DFT results

At the DFT-PBEsol level, Sc3 Si1 Sn4 (P-6, No. 174) (remark: doubtful: the cell and its end members may not have kept one structure) shows an energy relative to the composition-weighted average of Sc3Si5 and Sc3Sn5 in their P-62m forms of 26.79 meV atom⁻¹.
According to OFR2, Sc3 Si2 Sn3 (P-62m, No. 189) (remark: doubtful: it includes the strain energy of another functional's geometry) has an energy relative to the composition-weighted average of Sc3Si5 and Sc3Sn5 in their P-62m forms of 19.40 meV atom⁻¹.